First-principles data

compound; space group; functional; result
tetragonal Ba2Zn3As2O2; I4/mmm, tetragonal; DFT (r2SCAN); bulk modulus B 66.6 GPa
SrLa2Sb2; P4/mbm; r2SCAN+rVV10; formation energy per atom -1.2 eV/atom